First-principles data

When the (1 1 0) intermetallic Zr3Ag5 surface (P4/mmm) (9.4 Å thick film) is calculated with EAM (force field), the surface energy σ is 1.09 J/m^2.
When the neutral point defect V_Lu in Cl1 H2 Lu1 O2 (P2_1/m) (24-atom supercell) is calculated with r²SCAN, the calculated width of the largest electronic gap close to E_F is 4.423 eV and the calculated HOMO-LUMO energy gap ΔE_HL is 0.423 eV.
We ran r²SCAN on the point defect Pb_Na (site 3 of 3) in Na3InCl6 (sodium indium chloride) (R3) (1/9 substitution) and found that its substitutional energy is 3.02 eV.
When the (1 0 0) intermetallic LaTi2Rh2 surface (I4/mmm) (8.5 Å thick film) is calculated with WC, the DOS near E_F (about ±0.2 eV) is 1.337 states/eV per atom.
When the neutral point defect V_C (site 3 of 5) in Ti2Zr2MoC5 (titanium zirconium molybdenum carbide) (R3m) (relative to the pure elements, supercell of 40 atoms) is calculated with r2SCAN+rVV10, the formation energy E_f is 1.36 eV.
When intermetallic Ru2PtCuAl2 (Cmmm) is calculated with MACE-MPA-0 (machine-learned potential), the ΔH_f is -0.50 eV per atom.
We ran WC on the neutral point defect V_Si (next to 5 Ge, 1 Nb, 4 Si and 4 Ti) in Ge5 Nb1 Si3 Ti3 (P2) (relative to the pure elements, supercell of 36 atoms) (remark: doubtful: it includes the strain energy of another functional's geometry) and found that its formation energy E_f is 2.27 eV.
We ran PBEsol on intermetallic V2MoPd (P4/nmm) (remark: doubtful: the average over energy may be far from the value at the Fermi level itself, and can even change the other way) and found that its DOS near E_F (about ±0.4 eV) is 0.846 states/eV per atom.
We ran DD-r2SCANH on a neutral Al vacancy (site 2 of 4) in Sc2GaAl5N8 (Cm) (64-atom cell) and found that its calculated HOMO-LUMO energy gap ΔE_HL is 2.131 eV, its total magnetic moment per cell is 3 μ_B and its maximum local spin moment is 0.577 μ_B.
We ran optPBE-vdW on the point defect Sn_Te in 1T-NbTe2 (12.5% Sn substitution) and found that its DOS near E_F (about ±0.4 eV) is 0.663 states/eV per atom.
We ran HSE06 on InAlSe2 (indium aluminum selenide) (C2/m) (remark: doubtful: it includes the strain energy of another functional's geometry) and found that its ΔH_f is -0.76 eV per atom.
When Ca3MoO6 (R-3) is calculated with PET-MAD-S 1.6 (machine-learned potential), the Hill-averaged shear modulus G_H is 48.75 GPa, the modulus of elasticity (Hill average) is 128.0 GPa, the stiffness matrix element C11 is 195.1 GPa, the stiffness matrix element C12 is 71.22 GPa, the stiffness matrix element C13 is 85.07 GPa and the stiffness matrix element C33 is 154.0 GPa.
We ran HSE06 on Mn substituting for Ni in Heusler LiNi2Ge (Fm-3m) (1 in 16) and found that its spin polarization around the Fermi energy is 23.59 % and its maximum local spin moment is 4.234 μ_B.
When a (100) film of Ge3 N4 O3 Y2 (film thickness ~8 Å, plane indexed on the ordered lattice, P replacing the outermost N atoms) is calculated with HSE03, the ionization potential (IP) is 5.68 eV.
We ran r2SCAN+rVV10 on Bi substituting for Sn (site 2 of 2) in MgSn4Se5 (C2/m) (1 in 12) and found that its substitutional energy is 0.76 eV.
We ran PET-OMAD-S (machine-learned potential) on intermetallic SrRh2Sn2 (I4/mmm) and found that its ΔH_f is -0.61 eV per atom.
When the (0 0 1) surface plane of HfTiN (hafnium titanium nitride) (C2/m) (19.4 Å thick film) is calculated with MS-B86bl, the workfunction is 3.70 eV.
When Pb substituting for Si (site 4 of 4) in La2NiCuSi4 (C2) (1 in 16) is calculated with r2SCAN+SOC, the DOS near E_F (about ±0.4 eV) is 0.317 states/eV per atom.
We ran PBEsol on intermetallic CoIn (P6/mmm) and found that its DOS near E_F (about ±0.4 eV) is 1.098 states/eV per atom, its spin polarization around the Fermi energy is -59.54 % and its maximum local spin moment is 0.924 μ_B.
When the neutral point defect H_i in Na3Ca3AlSb4 (sodium calcium aluminum antimonide) (P6_3mc) (44-atom supercell) is calculated with MS2 (remark: doubtful), the total magnetic moment per cell is 0.500 μ_B and the maximum local spin moment is 0.017 μ_B.
When Al substituting for Hg (site 1 of 3) in MgCd3Hg3S7 (P1) (1 in 6) is calculated with LDA (remark: doubtful: it includes the strain energy of another functional's geometry), the substitutional energy is -1.26 eV.
When the (0 0 1) surface plane of MgZnS2 (magnesium zinc sulfide) (Pnma) (6.9 Å thick film) is calculated with HSE06, the average distance from each atom to its closest neighbor is 2.308 Å, the extent of the slab's atomic coordinates along the surface normal is 5.343 Å and the shortest interatomic distance d_min is 2.241 Å.
When the (1 0 0) intermetallic BaAu surface (Pnma) (12.4 Å thick film) is calculated with optB88-vdW, the workfunction is 2.25 eV.
When In2 Li2 S1 Te3 (C2) is calculated with HISS, the calculated width of the largest electronic gap close to E_F is 2.557 eV and the calculated HOMO-LUMO energy gap ΔE_HL is 2.557 eV.
We ran r2SCAN+rVV10 on PdPt3Ge2 (Pmc21) and found that its DOS near E_F (about ±0.4 eV) is 0.183 states/eV per atom.
We ran N12 on intermetallic TaNb3Pt12 (Fmm2) (remark: doubtful: it includes the strain energy of another functional's geometry) and found that its E_mix (ref. TaPt3 and NbPt3, both Pmmn) is -0.189 meV per atom.
We ran HSE06 on the (010) surface of Na2ZrSe3 (C2/m) (12.0 Å film) and found that its CBM depth below vacuum is 4.44 eV.
When intermetallic Y4RuCu3 (P4/mmm) is calculated with PET-OMat-S (machine-learned potential), the lowest optical phonon frequency at Γ (imaginary shown as negative) is 53.13 cm^-1.
We ran MACE-MPA-0 (machine-learned potential) on the point defect Cu_Mg in intermetallic Ca4MgAu (F-43m) (1/4 substitution) and found that its substitutional energy is 0.43 eV.
We ran rigid-ion Morse (force field) on ZrTiO4 (Pmn21) and found that its atomic volume is 12.5 A^3/atom.
We ran HSEsol on the (11-20) As4 Ga4 Hg1 S1 surface (R3m) (8.0 Å thick film) and found that its calculated minimum direct band gap is 1.931 eV.
We ran PBEsol on the (11-20) intermetallic YPd2ZnGa2 surface (P-3m1) (4.3 Å thick film) and found that its surface energy σ is 1.33 J/m^2.